Task: estimate the vdW-DF2 result for Ta substituting for Pt in Pt2Al3 (space group P-3m1) (1 in 18) (remark: doubtful: it includes the strain energy of another functional's geometry).
Answer: ΔE_sub 4.01 eV

Q: What does DFT (PBEsol) give for a tin dopant on an arsenic site (9-fold site) in Rh₆SrAs₄ (space group P6̄m2, No. 187) (1 of 12 replaced)?
A: The ΔE_sub is 0.50 eV.

Task: estimate the DFT (PBEsol) result for a gallium dopant on an aluminum site (10-fold site) in Al₂Pd (space group Pnma, No. 62) (1 of 16 replaced).
Answer: ΔE_sub 0.14 eV

Task: estimate the r²SCAN+rVV10+SOC result for a sodium dopant on a rubidium site in CdRb₂FCl₃ (space group Immm, No. 71) (1 of 10 replaced) (remark: doubtful: it includes the strain energy of another functional's geometry).
Answer: ΔE_sub 0.83 eV

Q: What does DFT (PBEsol) give for a mercury dopant on an indium site (site 3 of 3) in AlIn₆PSb₆ (space group P1, No. 1) (1 of 12 replaced)?
A: The ΔE_sub is 0.66 eV.

Task: estimate the DFT-LDA result for a phosphorus dopant on a sulfur site (site 1 of 3) in a sheet of ordered InGaS₁.₅Te₁.₅ (1 of 6 replaced) (remark: doubtful: it includes the strain energy of another functional's geometry).
Answer: ΔE_sub 1.52 eV

Task: estimate the DFT (PBEsol) result for a manganese dopant on a cadmium site (site 4 of 5) in HgCd₅Te₆ (space group P1, No. 1) (1 of 10 replaced).
Answer: ΔE_sub 0.95 eV

Task: estimate the DFT-LDA result for a manganese dopant on a gallium site in hexagonal GaYO₃ (space group P6₃cm, No. 185) (1 of 6 replaced) (remark: doubtful: it includes the strain energy of another functional's geometry).
Answer: ΔE_sub 0.36 eV

Task: estimate the PET-OMAD-S (machine-learned potential) result for Cd substituting for Ag in AgAl4 (space group I4/mmm) (1 in 5).
Answer: ΔE_sub 0.56 eV

Q: What does PET-MAD-S 1.6 (machine-learned potential) give for an arsenic dopant on an antimony site (next to 3 Hf and 2 Mo) in MoHfSb₄ (space group Cm, No. 8) (1 of 32 replaced)?
A: The ΔE_sub is -0.33 eV.

Task: estimate the DFT (PBEsol) result for a tellurium dopant on a selenium site (site 1 of 3) in Zn₇S₄Se₃ (space group R3m, No. 160) (1 of 9 replaced).
Answer: ΔE_sub 0.86 eV

Q: What does DFT (PBEsol) give for a cobalt dopant on a gold site in TlAuS₂ (space group P4/mbm, No. 127) (1 of 8 replaced)?
A: The ΔE_sub is -0.02 eV.

Q: What does DFT (PBEsol) give for a molybdenum dopant on a niobium site in Nb₂TaC₂ (space group R3̄m, No. 166) (1 of 14 replaced)?
A: The ΔE_sub is 0.79 eV.

Task: estimate the N12 result for an arsenic dopant on a sulfur site in CdCu₂GeS₂Te₂ (space group Fmm2, No. 42) (1 of 8 replaced) (remark: doubtful: it includes the strain energy of another functional's geometry).
Answer: ΔE_sub 0.99 eV

Q: What does OFR2 give for a germanium dopant on a tin site in ordered Fe₃Sn₀.₅Si₀.₅ (space group P4/mmm, No. 123) (1 of 4 replaced) (remark: doubtful: it includes the strain energy of another functional's geometry)?
A: The ΔE_sub is -0.72 eV.

Task: estimate the r²SCAN+rVV10 result for a cadmium dopant on a mercury site in SnHgAg₂Se₂Te₂ (space group Fmm2, No. 42) (1 of 4 replaced) (remark: doubtful: it includes the strain energy of another functional's geometry).
Answer: ΔE_sub -0.81 eV